First-principles data

DFT-r2SCAN run on NaAg2PO4 in I-42m finished: electron occupation of the 4d subshell per silver atom = 9.9, DOS-weighted average of E − E_VBM over occupied Ag 4d states = -2.78 eV, electron occupation of the 3p subshell per phosphorus atom = 1.1, DOS-weighted average of E − E_VBM over occupied P 3p states = -6.70 eV, electron occupation of the 2p subshell per oxygen atom = 5.1, DOS-weighted average of E − E_VBM over occupied O 2p states = -4.53 eV
DFT-r2SCAN run on AgTi4S8 in C2/m finished: enthalpy of formation = -1.39 eV atom⁻¹